Calculated properties

Calculations on the neutral gold vacancy (next to 6 Au, 2 La and 4 Zn) in monoclinic Zn5Au7La (No. 5) (supercell of 26 atoms) with r²SCAN yield a density of states within about 0.4 eV of the Fermi level of 0.348 states/eV per atom.
With LDA, we obtain for neutral sulfur on the tungsten site (site 1 of 2) in triclinic MoW2TaS8 (No. 1) (supercell of 24 atoms) a density of states within about 0.4 eV of the Fermi level of 0.187 states/eV per atom.
With HSE06, we obtain for orthorhombic Al2Ni3Ru2Si3 (No. 38) a density of states within about 0.4 eV of the Fermi level of 0.198 states/eV per atom.
With HSE06, we obtain for copper at the titanium position in hexagonal titanium(II) sulfide (TiS) (No. 187) (1 out of 18) a density of states within about 0.4 eV of the Fermi level of 0.246 states/eV per atom.
With HSE06, we obtain for a neutral Ca vacancy (site 1 of 4) in Ca6RhPt (Amm2) (24-atom cell) a density of states within about 0.4 eV of the Fermi level of 0.496 states/eV per atom.
With HSEsol, we obtain for Cd substituting for Sn in Sr2Pt4Ga3Sn (P-4m2) (1 in 4) a density of states within about 0.4 eV of the Fermi level of 0.407 states/eV per atom.
Calculations on trigonal Ru2ScBa3O9 (No. 164) with WC yield a density of states within about 0.4 eV of the Fermi level of 0.521 states/eV per atom and a largest spin moment on one atom of 1.031 μB.
Calculations on lead at the rhodium position in Cr3Si-type RhNb3 (1 out of 8) with r²SCAN+rVV10 yield a density of states within about 0.4 eV of the Fermi level of 0.878 states/eV per atom.
Calculations on silicon at the gallium position (next to 4 Cu, 9 Ga and 1 Sc) in monoclinic Ga7Cu5Sc (No. 8) (1 out of 14) with r²SCAN+SOC yield a density of states within about 0.4 eV of the Fermi level of 0.247 states/eV per atom.
Calculations on rhombohedral Ga2Ag2Mg2Ba (No. 166) with HSE06 yield a density of states within about 0.4 eV of the Fermi level of 0.450 states/eV per atom.
With v2-sregTM, we obtain for a neutral Cu vacancy (next to 4 Cu and 8 Ti) in Ti3AgCu4 (Pmm2) (32-atom cell) a density of states within about 0.4 eV of the Fermi level of 0.840 states/eV per atom.
Calculations on carbon at the selenium position in tetragonal Zr3Se2 (No. 139) (dopant: C, 3.85%) with LDA yield a density of states within about 0.4 eV of the Fermi level of 0.600 states/eV per atom.
With GGA-PBEsol, we obtain for tetragonal PdPt4MnAs (No. 123) a density of states within about 0.4 eV of the Fermi level of 0.432 states/eV per atom, a spin polarisation near the Fermi level of 39.43 % and a largest spin moment on one atom of 3.938 μB.
Calculations on phosphorus at the carbon position (3-fold site) in monoclinic Cr2Y2C3 (No. 12) (1 out of 12) with OFR2 yield a density of states within about 0.4 eV of the Fermi level of 0.628 states/eV per atom.
With r²SCAN+SOC, we obtain for a neutral Pt-on-La antisite (next to 7 Pt) in La4Pt3Au (Pmm2) (32-atom cell) a density of states within about 0.4 eV of the Fermi level of 0.670 states/eV per atom.
With HSE06, we obtain for a neutral La-on-Al antisite (site 1 of 3) in La2Ag3CuAl4 (P-4m2) (40-atom cell) a density of states within about 0.4 eV of the Fermi level of 0.488 states/eV per atom.